{"formula": "Ru2ZnO6", "sg": "P42/mnm", "xc": "PBEsol", "remark": "without LO-TO splitting", "highest Γ-point phonon frequency [cm⁻¹]": 726}
{"formula": "MnPd4Al5 intermetallic", "sg": "P4/mmm", "xc": "SevenNet-0 (machine-learned potential)", "remark": "without LO-TO splitting", "highest Γ-point phonon frequency [cm⁻¹]": 315}
{"formula": "YTeBr", "sg": "Pmmn", "xc": "MACE-MPA-0+D3(BJ) (machine-learned potential)", "remark": "without LO-TO splitting", "highest Γ-point phonon frequency [cm⁻¹]": 190}
{"formula": "VNiGa intermetallic", "sg": "I4mm", "xc": "PBEsol", "remark": "without LO-TO splitting", "highest Γ-point phonon frequency [cm⁻¹]": 268}
{"formula": "Ca2Pd6Ga intermetallic", "sg": "C2/m", "xc": "PBEsol", "remark": "without LO-TO splitting", "highest Γ-point phonon frequency [cm⁻¹]": 285}
{"formula": "Pb2Sn2S3Se", "sg": "R-3m", "xc": "SevenNet-0 (machine-learned potential)", "remark": "without LO-TO splitting", "highest Γ-point phonon frequency [cm⁻¹]": 223}
{"formula": "ScPdAuZn intermetallic", "sg": "F-43m", "xc": "PBEsol", "remark": "without LO-TO splitting", "highest Γ-point phonon frequency [cm⁻¹]": 231}
{"formula": "ReSTe", "sg": "P-1", "xc": "PET-MAD-S 1.6+D3(BJ) (machine-learned potential)", "remark": "without LO-TO splitting", "highest Γ-point phonon frequency [cm⁻¹]": 388}
{"formula": "Na6MgSn2 intermetallic", "sg": "C2/m", "xc": "PBEsol", "remark": "without LO-TO splitting", "highest Γ-point phonon frequency [cm⁻¹]": 302}
{"formula": "BiAsS3", "sg": "Pnma", "xc": "PET-OMat-S (machine-learned potential)", "remark": "without LO-TO splitting", "highest Γ-point phonon frequency [cm⁻¹]": 322}
{"formula": "SrGa2Al intermetallic", "sg": "Pnma", "xc": "PET-MAD-S 1.6 (machine-learned potential)", "remark": "without LO-TO splitting", "highest Γ-point phonon frequency [cm⁻¹]": 288}
{"formula": "ordered AlAs0.5Sb0.5", "sg": "Pmc2_1", "xc": "PET-MAD-S 1.6 (machine-learned potential)", "remark": "without LO-TO splitting", "highest Γ-point phonon frequency [cm⁻¹]": 353}
{"formula": "Nb6MoRu intermetallic", "sg": "I4/mmm", "xc": "PBEsol", "remark": "without LO-TO splitting", "highest Γ-point phonon frequency [cm⁻¹]": 252}
{"formula": "CoNiCuAl2 intermetallic", "sg": "P3m1", "xc": "EAM (force field)", "remark": "without LO-TO splitting", "highest Γ-point phonon frequency [cm⁻¹]": 330}
{"formula": "Fr2MgF4 (francium magnesium fluoride)", "sg": "I4/mmm", "xc": "PET-MAD-S 1.6 (machine-learned potential)", "remark": "without LO-TO splitting", "highest Γ-point phonon frequency [cm⁻¹]": 484}
{"formula": "Sc4HfCu5 intermetallic", "sg": "P4/mmm", "xc": "PET-OMAD-S (machine-learned potential)", "remark": "without LO-TO splitting", "highest Γ-point phonon frequency [cm⁻¹]": 230}
{"formula": "Mo2GaC", "sg": "R3m", "xc": "PBEsol", "remark": "without LO-TO splitting", "highest Γ-point phonon frequency [cm⁻¹]": 663}
{"formula": "Tl2HgSe2 (thallium mercury selenide)", "sg": "Pbam", "xc": "PBEsol", "remark": "without LO-TO splitting", "highest Γ-point phonon frequency [cm⁻¹]": 237}
{"formula": "IrCo2Al intermetallic", "sg": "P4/mmm", "xc": "PBEsol", "remark": "without LO-TO splitting", "highest Γ-point phonon frequency [cm⁻¹]": 315}
{"formula": "MgAu8Al2 intermetallic", "sg": "C2/m", "xc": "PET-OMAD-S (machine-learned potential)", "remark": "without LO-TO splitting", "highest Γ-point phonon frequency [cm⁻¹]": 269}
{"formula": "TiNb5Mo6", "sg": "Immm", "xc": "PET-MAD-S 1.6 (machine-learned potential)", "remark": "without LO-TO splitting", "highest Γ-point phonon frequency [cm⁻¹]": 239}
{"formula": "Nb5SiAs2", "sg": "I4/mcm", "xc": "PET-MAD-S 1.6 (machine-learned potential)", "remark": "without LO-TO splitting", "highest Γ-point phonon frequency [cm⁻¹]": 373}
{"formula": "AuAg2S2 (gold silver sulfide)", "sg": "I4/mmm", "xc": "PBEsol", "remark": "without LO-TO splitting", "highest Γ-point phonon frequency [cm⁻¹]": 324}
{"formula": "YTi2S4I", "sg": "P4/mmm", "xc": "PBEsol", "remark": "without LO-TO splitting", "highest Γ-point phonon frequency [cm⁻¹]": 381}
{"formula": "Ba6Au2Al intermetallic", "sg": "Fmmm", "xc": "PET-OMAD-S (machine-learned potential)", "remark": "without LO-TO splitting", "highest Γ-point phonon frequency [cm⁻¹]": 169}
{"formula": "BaAg5Ga2", "sg": "Immm", "xc": "PBEsol", "remark": "without LO-TO splitting", "highest Γ-point phonon frequency [cm⁻¹]": 192}
{"formula": "YPd2Si (yttrium palladium silicide)", "sg": "P6_3/mmc", "xc": "PET-MAD-S 1.6 (machine-learned potential)", "remark": "without LO-TO splitting", "highest Γ-point phonon frequency [cm⁻¹]": 294}
{"formula": "Zr4Sb2AsP", "sg": "P-3m1", "xc": "PBEsol", "remark": "without LO-TO splitting", "highest Γ-point phonon frequency [cm⁻¹]": 380}
{"formula": "calcium zirconium trioxide", "sg": "Cmcm", "xc": "PBEsol", "remark": "without LO-TO splitting", "highest Γ-point phonon frequency [cm⁻¹]": 709}
{"formula": "V3PdCu intermetallic", "sg": "I4mm", "xc": "MACE-MPA-0 (machine-learned potential)", "remark": "without LO-TO splitting", "highest Γ-point phonon frequency [cm⁻¹]": 255}
{"formula": "ordered WSe0.5Te1.5", "sg": "Cm", "xc": "rVV10", "remark": "without LO-TO splitting", "highest Γ-point phonon frequency [cm⁻¹]": 249}
{"formula": "La2Zr3Zn2", "sg": "R3m", "xc": "PBEsol", "remark": "without LO-TO splitting", "highest Γ-point phonon frequency [cm⁻¹]": 207}